First-principles data

Pb₂Ni₅Ti (space group I4/mmm, No. 139) | DFT-r2SCAN | net magnetic moment μ 0.0 Bohr magnetons per atom
Pt₆CoHf (space group Fm-3m, No. 225) | DFT-r2SCAN | formation energy per atom -0.6 eV per atom